Formula & Case & Functional & Remark & ⁶⁷Zn quadrupole coupling C_Q (eQV_zz/h) [MHz] \\
\hline
amorphous InGaZnO4 & Zn atom (bonded to 4 O at 1.91 to 2.06 Å), defect-free, quenched sample 1 & r2SCAN with semicore states & such values missed their lab check; a learned potential made the glass & 23.2 \\